Crystal & Space group & System & Functional & Computed gap between the highest occupied and lowest unoccupied levels [eV] \\
\hline
monoclinic Ge$_{2}$In$_{2}$O$_{7}$ & - & Ag at the Ge position (Ag$_\text{Ge}$), 1 in 6 & r2SCAN & 0.406 \\
rhombohedral C$_{7}$Si$_{4}$Ti$_{3}$ & R3m & Ge at the C position (Ge$_\text{C}$) (site 3 of 7), 3.57% Ge & r2SCAN & 0.080 \\